Computed values

Compound  Case  Functional  Remark  Result
Al substituting for Co at the coincidence interface of Si-terminated CoSi2(111) with N-terminated WC-type TaN(0001)  1 solute per 0.86 nm², 7:12 surface unit cell match, twist angle 10.9°, TaN strain -2.2% and -2.2%  r2SCAN  not checked against measurements; an idealized interface, with no sites tried inside the TaN; a lower structure may exist; the clean interface may be only metastable; the conductor would break within itself first; the fracture surfaces are metastable  energy of segregation to the TaN free surface created by fracture, from a substitutional site in bulk CoSi2 (negative if exothermic) -3.26 eV
P substituting for Co at the coincidence interface of Si-terminated CoSi2(111) with Ti(0001)  one solute atom per 0.86 nm², matched at 7:12 surface cells, rotated by 10.9°, Ti strained by -2.2% and -2.2%  r2SCAN  not checked against measurements; an idealized interface, with no sites tried inside the Ti; the partner has distorted; the fracture surfaces are metastable; the host has moments that may be an artifact; the interface was relaxed in a higher electronic state; the conductor would break within itself first  free-surface segregation energy from a substitutional site in bulk CoSi2 (negative if bound) (solute on the Ti fracture surface) -2.07 eV
P substituting for Si at the coincidence interface of Si-terminated CoSi2(111) with two sheets of graphene  1 solute per 1.10 nm², 3:7 surface-cell coincidence, twist 10.9°, graphene strain 0.1% and 0.1%  r²SCAN+rVV10  not checked against measurements; an idealized interface, with no sites tried inside the graphene  bulk-to-free-surface segregation energy of a substitutional solute, bulk CoSi2 to CoSi2 fracture surface (negative ⇒ segregation favoured) -0.81 eV
B substituting for Si at the coincidence interface of Si-terminated CoSi2(111) with Si-terminated 3C-SiC(111)  one solute atom per 1.10 nm², matched at 9:13 surface cells, rotated by 13.9°, SiC strained by 1.5% and 1.5%  r2SCAN  not checked against measurements; an idealized interface, with no sites tried inside the SiC; includes a transfer of charge that parted faces wouldn't have  energy of segregation to the SiC free surface created by fracture, from a substitutional site in bulk CoSi2 (negative if exothermic) -0.18 eV
substitutional Sb on the Si site at the Si-terminated CoSi2(111)/Ru(0001) coincidence interface  one impurity atom per 0.86 nm², near-coincidence match of 7:13 surface cells, in-plane rotation 5.2°, misfit accommodated by straining the ruthenium 2% and 2%  r2SCAN  not checked against measurements; an idealized interface, with no sites tried inside the Ru; the conductor would break within itself first  bulk-to-free-surface segregation energy of a substitutional solute, bulk CoSi2 to CoSi2 fracture surface (negative ⇒ segregation favoured) -2.38 eV
Al substituting for Co at the coincidence interface of Si-terminated CoSi2(111) with β-Si3N4(0001)  1 solute per 0.49 nm², 4:1 surface unit cell match, twist angle 0°, Si3N4 strain -1.2% and -1.2%  r2SCAN  not checked against measurements; an idealized interface, with no sites tried inside the Si3N4; the fracture surfaces are metastable  bulk-to-free-surface segregation energy of a substitutional solute, bulk CoSi2 to CoSi2 fracture surface (negative ⇒ segregation favoured) -1.61 eV